## CdHg2S3 [I-4m2], (100) surface, 8.3 Å film
r2SCAN results
computed electronic band gap: 1.2 eV

## hexagonal BP (boron phosphide) [P63/mmc]
GW (G0W0 from HSE06) results
computed electronic band gap: 1.3 eV
measured: BP (F-43m): band gap = 2.0 eV (298 K)

## trigonal FeCo3Pd2 (11-20) surface [P3m1], thickness t = 3.9 Å
HSE06 results
computed electronic band gap: 0.0 eV

## triclinic SnHgS2 (100) surface [P-1], thickness t = 3.7 Å
r2SCAN results
computed electronic band gap: 0.0 eV

## monoclinic ordered PbHf0.5Zr2.5O7 [Pm]
r2SCAN50 results
computed electronic band gap: 6.9 eV

## Mg6AuGa [I4/mmm], (100) surface, 7.4 Å film
r2SCAN results
computed electronic band gap: 0.0 eV

## rhombohedral NiTe (nickel(II) telluride) [R3m], (11-20) surface plane, thickness t = 5.2 Å
r2SCAN results
computed electronic band gap: 0.0 eV

## FeCuO [P4/nmm]
rVV10+SOC results
remark: not the ground state
computed electronic band gap: 0.0 eV

## Al3B2As5 [I-4m2], (100) surface, 3.7 Å film
LDA results
computed electronic band gap: 1.4 eV

## CaNi2P4 [Fddd], (010) surface, 6.9 Å film
r2SCAN+rVV10 results
computed electronic band gap: 0.0 eV

## tetragonal ordered Mg0.5Zn0.25Cd0.25S0.75Se0.25 [P4/mmm]
WC results
computed electronic band gap: 0.0 eV

## monoclinic Co3Ni8 (100) surface [C2/m], thickness t = 3.8 Å
PBEsol results
computed electronic band gap: 0.0 eV

## Nb3W4Mo4, (100)-oriented slab, about 14 Å thick, orientation given in the ordered crystal's axes, with tantalum in place of the outermost tungsten
HSE06 results
computed electronic band gap: 0.0 eV

## triclinic Se5S3 [P1]
HSE06+D3(BJ) results
computed electronic band gap: 1.1 eV

## tetragonal Sr3Ga2O6 (101) surface [I4/mmm], thickness t = 11.3 Å
HSE06 results
computed electronic band gap: 3.0 eV

## Ta3Mo [P21/m], (010) surface, 6.9 Å film
PBEsol results
computed electronic band gap: 0.0 eV